Computed values

## Bi$_{2}$AuZr$_{6}$ (P31m), Hf atom occupying a Zr lattice site (11-fold site), 1 in 18
OFR2 results
DOS near E$_{F}$ (about ±0.4 eV): 0.723 states/eV per atom

## Ni$_{2}$H (P$\bar{3}$m1), (10$\bar{1}$0) surface plane, 10.9 Å film
PBEsol results
surface energy per unit area: 2.54 J/m2

## ordered InTe$_{0.25}$Se$_{0.5}$S$_{0.25}$, isolated sheet
r2SCAN results
electron affinity χ: 4.24 eV

## Sn$_{2}$PbSSe$_{2}$ (I4/mmm), (1 1 0) surface plane, 11.8 Å film
HSE06 results
calculated band gap: 0.92 eV

## Sr$_{2}$BaO$_{3}$ (Immm), (1 0 0) surface plane, 9.2 Å film
r2SCAN+D4 results
calculated band gap: 1.97 eV

## ordered Ba$_{0.25}$Sr$_{0.75}$O (Cmmm), Y atom occupying a Ba lattice site, 1 in 4
HSE06 results
calculated largest energy gap near the Fermi level: 4.187 eV
calculated energy separation between the highest filled and lowest empty states: 0.000 eV

## MgCa$_{3}$O$_{8}$ (R$\bar{3}$)
HSE06 results
V/N: 12.2 A^3/atom

## Hf10Ge7 (P-31m), neutral Ge vacancy (12-fold site), 34-atom cell, Ge-rich
PET-MAD-S 1.6 (machine-learned potential) results
ΔE$_{f}$: 3.47 eV

## Ni$_{3}$Ba$_{2}$NaO$_{6}$ (Fmmm), neutral Na self-interstitial, 24-atom cell
AM05+U results
total spin moment m$_{s}$ of the cell: 1.001 Bohr magnetons
maximum atom-resolved spin moment: 0.533 Bohr magnetons

## Al$_{3}$PtTi$_{2}$ (P6$_{3}$/mmc)
PBEsol results
remark: without LO-TO splitting
highest phonon wavenumber at q = 0 (without LO–TO splitting): 538 cm⁻¹

## SnCu$_{2}$Te$_{3}$ (Imm2), (1 0 0) surface plane, 8.6 Å film
TASK results
electron work function: 5.01 eV

## Mn2AgAl3 (P4/mmm)
LDA results
DOS near E$_{F}$ (about ±0.2 eV): 0.418 states/eV per atom
near-E$_{F}$ spin polarization: -25.09 %
maximum atom-resolved spin moment: 2.595 Bohr magnetons

## CoIr$_{4}$Ru$_{4}$ (I4/mmm), (1 0 0) surface plane, 8.0 Å film
r2SCAN results
remark: doubtful
electron work function: 4.56 eV

## Tl2ReCl6 (Fm-3m)
BLYP results
remark: not the ground state
maximum atom-resolved spin moment: 2.101 Bohr magnetons

## hexagonal YH3O3 (P63/m), Sr substituting for Y, 1 in 4
rMGGAC results
total spin moment m$_{s}$ of the cell: 0.919 Bohr magnetons
maximum atom-resolved spin moment: 0.088 Bohr magnetons

## ilmenite-type cadmium metastannate, Br atom occupying an O lattice site, 1 in 24
LDA results
remark: doubtful: it includes the strain energy of another functional's geometry
substitutional energy: 3.60 eV

## Y8As3PS4 (R-3m), neutral As-on-S antisite (site 1 of 2), 32-atom cell, from the pure elements
r2SCAN results
ΔE$_{f}$: 0.88 eV

## Fe$_{2}$CrVTa$_{4}$ (P4/mmm)
r2SCAN results
net spin moment: 0.26 μB per atom

## AuPdSb$_{2}$ (P$\bar{3}$m1), (10$\bar{1}$0) surface plane, 11.1 Å film
MS-B86bl results
remark: doubtful: it includes the strain energy of another functional's geometry
surface energy per unit area: 0.56 J/m2

## VNCl$_{4}$ (P$\bar{1}$), neutral Cl on the N site, 36-atom cell
rVV10 results
total spin moment m$_{s}$ of the cell: 2 Bohr magnetons
maximum atom-resolved spin moment: 1.610 Bohr magnetons

## Ir$_{3}$Ru (P4/mmm), Cu atom occupying an Ir lattice site (next to 8 Ir and 4 Ru), 1 in 24
r2SCAN results
substitutional energy: 0.70 eV

## NbZrHfN$_{3}$ (P$\bar{6}$m2), W atom occupying a Hf lattice site, 1 in 8
MACE-MPA-0 (machine-learned potential) results
substitutional energy: 3.56 eV

## Y$_{6}$C$_{2}$N (C2/m), (0 1 0) surface plane, 3.5 Å film
sX-LDA results
calculated band gap: 0.00 eV

## RbNaS (P4/nmm), (100) surface, 9.3 Å film
r2SCAN results
surface energy per unit area: 0.40 J/m2

## Fe$_{4}$MnTi (F$\bar{4}$3m), Sc atom occupying a Ti lattice site, 1 in 4
r2SCAN results
remark: doubtful
lattice parameter a: 6.780 Å
mean distance between the dopant and its 16 nearest neighbours: 2.861 Å
lattice volume change on a per-atom basis: 0.792 %

## A15 trimolybdenum silicide
SCAN+rVV10 results
DOS near E$_{F}$ (about ±0.4 eV): 0.435 states/eV per atom

## ordered Mg$_{0.5}$Zn$_{0.5}$SiSbAs (C2)
r2SCAN results
hole conductivity effective mass (directional harmonic mean): 0.202 m_0
polycrystalline shear modulus in the Voigt-Reuss-Hill approximation: 32.16 GPa
aggregate Young's modulus Y (VRH): 81.73 GPa
excess enthalpy over a mechanical mixture of I212121 MgSiSbAs and I212121 ZnSiSbAs: 11.36 meV per atom
Poisson's ratio (Voigt–Reuss–Hill average): 0.271
isotropic aggregate V$_{P}$: 4.827 km s⁻¹

## Nb4SiC2 (Cmcm), neutral Nb vacancy (16-fold site), 42-atom cell, from the pure elements
HSE06 results
remark: doubtful: it includes the strain energy of another functional's geometry
ΔE$_{f}$: 3.43 eV

## SnIn$_{2}$ZnAs$_{4}$ (I$\bar{4}$2m), Ga atom occupying a Zn lattice site, 1 in 4
r2SCAN results
lattice parameter a: 6.018 Å
lattice constant c: 11.99 Å
mean distance between the dopant and its 4 nearest neighbours: 2.486 Å
lattice volume change on a per-atom basis: 1.007 %

## Ni4AuGa3 (P4/mmm), neutral Au-on-Ga antisite (site 1 of 3), 32-atom cell, from the pure elements
r2SCAN+rVV10 results
ΔE$_{f}$: 1.03 eV

## SnNaF$_{2}$Br (P2$_{1}$/m)
PBEsol results
lattice parameter a: 6.562 Å
b-axis length: 4.045 Å
lattice constant c: 7.876 Å
ρ: 4.219 g/cc
average nearest-neighbor distance: 2.371 Å
angle β between the conventional lattice vectors a and c: 102.1 deg

## Ag$_{2}$SiSe$_{3}$ (P2$_{1}$/c)
PBEsol results
calculated band gap: 0.61 eV